Task: estimate the PET-OMat-S (machine-learned potential) result for GaAlB3N5 (space group R3m, rhombohedral) ((11-20)-plane biaxial strain: +1.5%, cell clamped out of plane).
Answer: energy relative to the unstrained cell 6.968 meV/atom and mean in-plane stress, positive in tension 9.123 GPa

Q: What does DFT (PBE) give for a freestanding sheet of ordered Hf0.5Zr0.5BiBr?
A: The density of states within about 0.2 eV of the Fermi level is 0.512 states/eV per atom.

Q: What does DFT (PBEsol) give for InGaPSb (space group R3m) (-0.5% biaxial strain in the (0001) plane)?
A: The volume is 26.8 Å³ per atom.

Q: What does DFT (PBEsol) give for ordered In0.5Ga0.5N (space group P3m1, trigonal) (+1.2% axial strain in the [0001] direction)?
A: The lattice constant a is 3.344 Å, the lattice constant c is 5.567 Å, the density is 6.548 g/cm³, the mean distance to the nearest neighbour is 1.998 Å, the shortest distance from N to its first shell of neighbours is 1.931 Å and the longest distance from N to its first shell of neighbours is 2.183 Å.